Calculated properties

Formula  Space group  System  Functional  Remark  Result
hexagonal CuMgO2  P-6m2, hexagonal  under biaxial strain of -1% in the (0001) plane  r2SCAN meta-GGA  doubtful: the k-mesh, or the interpolation on it, may be too coarse  average nearest-neighbor distance 2.004 Å; min. Cu–1NN distance 2.004 Å; distance from copper to the furthest atom in its first coordination sphere 2.050 Å
triclinic Cu2LiNaO4  P-1, triclinic  +1.5% biaxial strain in (010), no Poisson relaxation  DFT (PBE)  -  average nearest-neighbor distance 1.959 Å; min. Li–1NN distance 2.161 Å; distance from lithium to the furthest atom in its first coordination sphere 2.456 Å